DFT results

formula  space group  method  magnetic moment per atom [μB per atom]
Fe6GeSb3  P63/m  r2SCAN  1.6
Zn4B6O12S  No. 217  r2SCAN  0.0